{"formula": "ferroelectric orthorhombic HfO2", "case": "O_i center", "xc": "hybrid DFT (HSE06)", "(0/2−) thermodynamic transition level above the valence band edge [eV]": 2.36, "(0/2−) thermodynamic transition level below the conduction band edge [eV]": 3.73}